Simulation summary

Pd₃Zn₂O₈ (space group C2/m, #12) | r²SCAN | directionally averaged hole effective mass (harmonic mean) 2.774 m_0
Zn₃Hg₂Se₂Te₃ (space group Imm2, #44) | r²SCAN | directionally averaged hole effective mass (harmonic mean) 0.368 m_0 | formation energy referenced to the Imm2 phases of Zn₅Se₂Te₃ and Hg₅Se₂Te₃ 9.444 meV/atom
Zn2Cd3HgS4Se2 (space group P1) | mTASK | directionally averaged hole effective mass (harmonic mean) 0.456 m_0
Mo2OsTe4 (space group P-1) | PBEsol+U | directionally averaged hole effective mass (harmonic mean) 0.485 m_0
Sr₄Ag₄Te₃SBr₄ (space group I4mm, #107) | BEEF-vdW | directionally averaged hole effective mass (harmonic mean) 0.636 m_0
Y₂NiZnO₆ (space group R-3, #148) | DFT-LDA | directionally averaged hole effective mass (harmonic mean) 2.502 m_0
BaZrO₃ (barium zirconium oxide) (space group R-3, #148) | DFT-LDA | directionally averaged hole effective mass (harmonic mean) 2.741 m_0
PbN3Br (space group Pnma) | GGA-PBEsol | directionally averaged hole effective mass (harmonic mean) 0.710 m_0 | G_Hill 16.29 GPa | Young's modulus (Voigt–Reuss–Hill average) 41.71 GPa | Poisson's ratio (Voigt–Reuss–Hill average) 0.280 | polycrystalline longitudinal sound velocity 3.002 km s⁻¹
Rb3NbS2Te2 (space group Fmm2) | HISS (remark: doubtful) | directionally averaged hole effective mass (harmonic mean) 0.989 m_0
Y₄N₂Br₅Cl (space group Cm, #8) | GGA-PBEsol | directionally averaged hole effective mass (harmonic mean) 2.597 m_0 | formation energy referenced to the C2/m phases of Y₂NCl₃ and Y₂NBr₃ -1.643 meV/atom
Ga2ScIn3N6 (space group P1) | r²SCAN (remark: doubtful) | directionally averaged hole effective mass (harmonic mean) 0.433 m_0
YCuSe₂ (space group P2/m, #10) | GGA-PBEsol | directionally averaged hole effective mass (harmonic mean) 0.305 m_0 | G_Hill 30.95 GPa | Young's modulus (Voigt–Reuss–Hill average) 79.59 GPa | Poisson's ratio (Voigt–Reuss–Hill average) 0.286 | polycrystalline longitudinal sound velocity 4.217 km s⁻¹ | polycrystalline transverse sound velocity 2.310 km s⁻¹
Ba₄Au₂S₄BrCl (space group P2/m, #10) | DFT-LDA (remark: doubtful: the cells may differ in a second way, such as a distortion that only some of them made, so their differences needn't come from the stated change) | directionally averaged hole effective mass (harmonic mean) 1.040 m_0
CsMgP (space group P4/nmm) | TASK (remark: doubtful) | directionally averaged hole effective mass (harmonic mean) 1.009 m_0
K₃ScH₄F₂ (space group P-1, #2) | r²SCAN (remark: doubtful) | directionally averaged hole effective mass (harmonic mean) 1.940 m_0
Sr3Al2As4 (space group C2/m) | r²SCAN | directionally averaged hole effective mass (harmonic mean) 0.478 m_0
Al5As3Sb2 (space group Imm2) | GGA-PBEsol | directionally averaged hole effective mass (harmonic mean) 0.307 m_0 | G_Hill 34.38 GPa | Young's modulus (Voigt–Reuss–Hill average) 87.34 GPa | Poisson's ratio (Voigt–Reuss–Hill average) 0.270 | empirical Vickers hardness estimate 5.191 GPa
Fr₉BiSb₂ (space group Immm, #71) | r²SCAN (remark: doubtful) | directionally averaged hole effective mass (harmonic mean) 0.699 m_0
CsRbBr₂F₂ (space group I4mm, #107) | r²SCAN (remark: doubtful) | directionally averaged hole effective mass (harmonic mean) 2.533 m_0
Na₂CdSiSe₄ (space group I-42m, #121) | AM05 | directionally averaged hole effective mass (harmonic mean) 0.883 m_0
CdSbSe₂I (space group C2/m, #12) | GGA-PBEsol (remark: doubtful) | directionally averaged hole effective mass (harmonic mean) 0.838 m_0
Ba₂CaAg₂S₄ (space group C2/m, #12) | GGA-PBEsol | directionally averaged hole effective mass (harmonic mean) 0.550 m_0 | G_Hill 28.06 GPa | Young's modulus (Voigt–Reuss–Hill average) 72.21 GPa | Poisson's ratio (Voigt–Reuss–Hill average) 0.286 | polycrystalline longitudinal sound velocity 4.261 km s⁻¹
TiO₂ (titanium(IV) oxide) (space group P6₃/mmc, #194) | BEEF-vdW (remark: doubtful) | directionally averaged hole effective mass (harmonic mean) 1.498 m_0; vs observed: TiO2 (anatase, I41/amd): hole mass 0.8 m_e
Pd2SnPbF12 (space group R-3m) | HLE17 | directionally averaged hole effective mass (harmonic mean) 4.029 m_0
Zn5SeTe4 (space group Cm) | GGA-PBEsol | directionally averaged hole effective mass (harmonic mean) 0.198 m_0
In2Ga2SSe3 (space group Pm), sheet, 1 layer | r2SCAN+D3(BJ) (remark: doubtful) | directionally averaged hole effective mass (harmonic mean) 3.369 m_0
Li₂HfCl₆ (lithium hexachlorohafnate) (space group R-3, #148) | rVV10 | directionally averaged hole effective mass (harmonic mean) 1.186 m_0 | G_Hill 10.84 GPa | Young's modulus (Voigt–Reuss–Hill average) 27.49 GPa | elastic tensor component C11 49.42 GPa | elastic tensor component C12 15.72 GPa
Hf₃ZrN₄O₂ (space group Amm2, #38) | GGA-PBEsol (remark: doubtful: it relaxed to a cell whose proportions differ from the given one's by over 8%) | directionally averaged hole effective mass (harmonic mean) 0.552 m_0 | formation energy referenced to the I4/mmm phases of Zr₂N₂O and Hf₂N₂O 1.019 meV/atom
RbK₂Tl₃I₆ (space group C2/m, #12) | r²SCAN | directionally averaged hole effective mass (harmonic mean) 1.179 m_0 | G_Hill 6.15 GPa | Young's modulus (Voigt–Reuss–Hill average) 16.08 GPa | formation energy referenced to the R-3m phases of RbTlI₂ and KTlI₂ 0.978 meV/atom | Poisson's ratio (Voigt–Reuss–Hill average) 0.306 | polycrystalline longitudinal sound velocity 2.168 km s⁻¹
InGa₂TeSe₂ (space group Cm, #8), ultrathin sheet, 1 ML | rVV10 | directionally averaged hole effective mass (harmonic mean) 0.240 m_0
HgZnSe₂ (space group Pna2₁, #33) | r²SCAN | directionally averaged hole effective mass (harmonic mean) 0.152 m_0
Ag₂SeS₃ (space group Cc, #9) | TPSS | directionally averaged hole effective mass (harmonic mean) 0.896 m_0